Formula  System  Functional  Remark  EB(Ir 4f7/2) (EF = 0, calibrated to one experimental line) [eV]  Ir 4f7/2 BE shift from the substrate signal [eV]
0.25 ML O(fcc)/Ir(111)-(2×2)  surface Ir atom (bonded to 9 Ir, and to N of the adsorbate; 1.2 Å below the adsorbate-free surface's top heavy atom) beside reacted pyridine (split into C5H4N (on Ir and O) and H (on Ir)), coverage 0.98 per nm²  PBEsol ΔSCF on r²SCAN+rVV10 geometries  its lab check passed, but had no case like this; other products may be lower  60.60  -0.21